Task: estimate the r2SCAN+rVV10 result for Zn4S3Se (Amm2).
Answer: formation enthalpy -0.59 eV per atom

Task: estimate the r2SCAN result for Fe3B (triiron boride) (Pnma) (+2% (010) biaxial strain) (remark: doubtful).
Answer: energy relative to the unstrained structure 7.983 meV/atom and average in-plane normal stress (+ tensile, − compressive) 6.286 GPa

Q: What does PET-MAD-S 1.6 (machine-learned potential) give for SnCd4SeTe4 (I4/mmm)?
A: The elastic constant C44 is 21.19 GPa, the Poisson's ratio (Hill) is 0.289, the polycrystalline longitudinal sound velocity is 3.468 km/s, the polycrystalline shear wave velocity is 1.888 km/s and the elastic Debye temperature θD is 206.7 K.

Task: estimate the PBEsol result for Fe3Cu2Co2 (C2/m).
Answer: average distance from the Fe site to its 12 nearest neighbors 2.502 angstrom

Task: estimate the r2SCAN result for Y2Ag2Ga3 (C2/m).
Answer: calculated bandgap 0.00 eV

Q: What does r2SCAN give for V4Pd5Pt3 (C2)?
A: The formation enthalpy is -0.42 eV per atom.

Task: estimate the SevenNet-0 (machine-learned potential) result for petzite (Ag3AuTe2).
Answer: formation enthalpy -0.10 eV per atom

Q: What does r2SCAN+rVV10 give for orthorhombic germanium monosulfide (Pnma) (+1.8% [010]/[001] shear strain)?
A: The mean nearest-neighbour (NN) spacing is 2.416 angstrom, the minimum first-shell distance around S is 2.416 angstrom and the distance from sulfur to the furthest atom in its first coordination sphere is 2.435 angstrom.

Q: What does M06-SX give for NiMoF6 (R-3) (under uniaxial strain of +2.4% in the [0001] direction)?
A: The calculated bandgap is 2.91 eV.

Q: What does r2SCAN give for Ti7Mo6 (R-3m) (+1.5% (0001) biaxial strain)?
A: The electronic density of states near the Fermi level (within about 0.4 eV) is 1.064 states/eV per atom, the energy relative to the unstrained structure is 6.705 meV/atom and the average in-plane normal stress (+ tensile, − compressive) is 4.389 GPa.

Q: What does HSE06 give for YLuO3 (Pnma) (+1.5% biaxial strain in the (100) plane)?
A: The calculated minimum direct band gap is 5.899 eV.

Q: What does HSE06 give for BaTa2Se2S4 (Cm) (at a pressure of 0.5 GPa)?
A: The CBM effective mass is 0.96 m_0.

Q: What does CAM-B3LYP give for HgZn4SeTe4 (Cm) (at a pressure of 6 GPa)?
A: The calculated minimum direct band gap is 4.642 eV.

Task: estimate the PET-OMat-S (machine-learned potential) result for Ag8Al (C2/m).
Answer: volume per atom 17.5 Å^3/atom

Task: estimate the HSE06 result for Cu4MgHgSn2Se4Te4 (Amm2).
Answer: calculated minimum direct band gap 0.379 eV

Task: estimate the r2SCAN+rVV10 result for Mo3Rh4Ir (Cmm2).
Answer: volume per atom 14.3 Å^3/atom